Within DFT (PBEsol), ZrZnCoAl (#216) is found to have a min. optical phonon freq. at Γ (imag. as negative) of 129.5 1/cm.

Mg3CdO4 (#129) was studied in SOGGA, where its conduction-band effective mass equals 0.29 mₑ.

TmBi2O4Br (#123) was studied in HISS (remark: doubtful: the run may have ended in a false, metastable or unconverged electronic or spin state), where its magnetic moment per atom equals 0.25 μ_B/atom.

Cu3Co (#221) was studied in PBEsol+DMFT, where its maximum dynamically screened moment of a d shell in the paramagnetic state equals 1.498 μB, its maximum equal-time d-shell moment equals 1.774 μB and its quasiparticle mass enhancement factor m*/m_b equals 5.269.

HfZr3Hg2 (P4mm) was studied in DFT (PBEsol), where its bulk modulus B equals 110 GPa.

Within rev-vdW-DF2, CdZnS2 (#122) is found to have a mean atomic volume of 22.5 A^3/atom.

Within DFT (PBEsol), LaAu2Cd (Fm-3m) is found to have a formation energy from the elements of -0.64 eV per atom.

Within r2SCAN meta-GGA, Si2Ge3C (#44) (shear strain of +1.5% between the [010] and [100] directions) is found to have a ⟨d_NN⟩ of 2.140 Å, a minimum first-shell coordination distance d_min of Si of 2.353 Å and a largest Si–ligand distance in the first coordination shell of 2.398 Å.